SrCo2GeP [I4mm], neutral Co interstitial, 25-atom cell | HSE06 | density of states within about 0.4 eV of the Fermi energy 0.271 states/eV per atom
orthorhombic MoPtNi2 [Pnma, #62] | PBEsol | density of states within about 0.4 eV of the Fermi energy 0.793 states/eV per atom
orthorhombic La2ScPd4Sb3 [C222, #21] | r2SCAN+SOC | density of states within about 0.4 eV of the Fermi energy 0.490 states/eV per atom
trigonal W2TiMoTe8 [P3m1, #156], neutral vacancy on the Te sublattice (VTe) (site 2 of 8), supercell of 36 atoms | rev-vdW-DF2 | density of states within about 0.4 eV of the Fermi energy 0.377 states/eV per atom
orthorhombic Ru2Cu3Pt5Al4 [Amm2, #38] | rMS-RPBEl | density of states within about 0.4 eV of the Fermi energy 0.644 states/eV per atom
hexagonal Mg3Ir2CuIn3 [P-62m, #189], substitutional Li impurity at the Mg site (LiMg), substitution level 1/9 | r2SCAN+SOC | density of states within about 0.4 eV of the Fermi energy 0.396 states/eV per atom
monoclinic AuSb3Se3 [P2_1/m, #11] | r2SCAN | density of states within about 0.4 eV of the Fermi energy 0.323 states/eV per atom
cubic La4Ge3 [I-43d, #220], substitutional Si impurity at the Ge site (SiGe), substitution level 1/12 | PBEsol | density of states within about 0.4 eV of the Fermi energy 0.602 states/eV per atom
NbO2 [Pnma] | HSE06 | density of states within about 0.4 eV of the Fermi energy 0.220 states/eV per atom
CuAl2-type FeGe2, substitutional Sn impurity at the Ge site (SnGe), substitution level 1/16 | r2SCAN+rVV10 | density of states within about 0.4 eV of the Fermi energy 0.403 states/eV per atom | spin polarization near E_F -6.34 % | total spin magnetic moment of the cell 13.69 μ_B | max. atomic spin moment m_s 2.052 μ_B
tetragonal NbZn2Ga [P4/mmm, #123], neutral Nb antisite on the Ga site (NbGa), supercell of 32 atoms | PBEsol | density of states within about 0.4 eV of the Fermi energy 0.309 states/eV per atom
Pt5Ag6 [Cm] | SG4 | density of states within about 0.4 eV of the Fermi energy 0.575 states/eV per atom
RuO2 [P42/mnm], Mn substituting for Ru, 1 in 8 | HSE06 (remark: doubtful: the cells may be in different spin or electronic states, so their differences needn't come from the stated change) | density of states within about 0.4 eV of the Fermi energy 0.019 states/eV per atom | total spin magnetic moment of the cell 1 μ_B
hexagonal Ti4SnSiN2 [P-6m2, #187], neutral Sn antisite on the Ti site (SnTi) (site 2 of 2), supercell of 32 atoms | PBEsol | density of states within about 0.4 eV of the Fermi energy 0.565 states/eV per atom
trigonal Mn2ZnO6 [P-31m, #162], neutral vacancy on the O sublattice (VO), supercell of 27 atoms | r2SCAN | density of states within about 0.4 eV of the Fermi energy 0.348 states/eV per atom | spin polarization near E_F 98.02 % | total spin magnetic moment of the cell 14 μ_B | max. atomic spin moment m_s 2.440 μ_B
Sr2Ni3AuSb4 [C222] | r2SCAN | density of states within about 0.4 eV of the Fermi energy 0.484 states/eV per atom
La6NSe3S2 [C2/m] | HSEsol | density of states within about 0.4 eV of the Fermi energy 0.326 states/eV per atom
tetragonal ScHfRhZn [P4mm, #99], substitutional In impurity at the Zn site (InZn), substitution level 1/8 | PBEsol | density of states within about 0.4 eV of the Fermi energy 0.681 states/eV per atom
L21 NbCo2Al, neutral Al antisite on the Nb site (AlNb), supercell of 32 atoms | rVV10 | density of states within about 0.4 eV of the Fermi energy 0.461 states/eV per atom | spin polarization near E_F 40.39 % | total spin magnetic moment of the cell 14.15 μ_B | max. atomic spin moment m_s 0.982 μ_B
Ni3Ti-type TiPd3, substitutional As impurity at the Ti site (AsTi) (site 2 of 2), 8.33% As-doped | AM05 (remark: doubtful: the average over energy may be far from the value at the Fermi level itself, and can even change the other way) | density of states within about 0.4 eV of the Fermi energy 0.425 states/eV per atom
Ir2ZnGa [Fm-3m], neutral Ir-on-Zn antisite, 32-atom cell | MS-B86bl | density of states within about 0.4 eV of the Fermi energy 0.351 states/eV per atom
tetragonal Nb2Pt9Al [P4/mmm, #123] | r2SCAN+SOC | density of states within about 0.4 eV of the Fermi energy 0.696 states/eV per atom
D011 NiAl3, substitutional Fe impurity at the Al site (FeAl) (3-fold site), 2.08% Fe-doped | HSE06 | density of states within about 0.4 eV of the Fermi energy 0.245 states/eV per atom | spin polarization near E_F 1.20 % | total spin magnetic moment of the cell 2.85 μ_B | max. atomic spin moment m_s 2.982 μ_B
tetragonal CaRu4Sn6 [I-42m, #121] | LDA | density of states within about 0.4 eV of the Fermi energy 0.706 states/eV per atom
YTaN2 [R-3m] | OFR2 | density of states within about 0.4 eV of the Fermi energy 0.333 states/eV per atom
trigonal La6IrTe2 [P31m, #157] | HSE06 | density of states within about 0.4 eV of the Fermi energy 0.802 states/eV per atom
monoclinic Y4GeBi2Te [P2/m, #10], substitutional Sb impurity at the Te site (SbTe), substitution level 1/4 | PBEsol | density of states within about 0.4 eV of the Fermi energy 0.252 states/eV per atom
tetragonal CaCu2P2 [I4/mmm, #139], substitutional Cl impurity at the P site (ClP), substitution level 1/18 | HSE06 | density of states within about 0.4 eV of the Fermi energy 0.158 states/eV per atom
rhombohedral HfTi5AlC3 [R3m, #160], substitutional Zr impurity at the Hf site (ZrHf), substitution level 1/4 | PBEsol | density of states within about 0.4 eV of the Fermi energy 0.517 states/eV per atom
hexagonal Ta3Bi2S6 [P6_3/mcm, #193], substitutional Fe impurity at the Bi site (FeBi), substitution level 1/8 | r2SCAN | density of states within about 0.4 eV of the Fermi energy 0.337 states/eV per atom | spin polarization near E_F -5.16 % | total spin magnetic moment of the cell 2.316 μ_B | max. atomic spin moment m_s 2.566 μ_B
rhombohedral ScTi2VO6 [R3, #146] | LDA | density of states within about 0.4 eV of the Fermi energy 0.474 states/eV per atom | spin polarization near E_F -11.44 % | max. atomic spin moment m_s 1.901 μ_B
orthorhombic NbW2MoS8 [Imm2, #44] | HISS | density of states within about 0.4 eV of the Fermi energy 0.187 states/eV per atom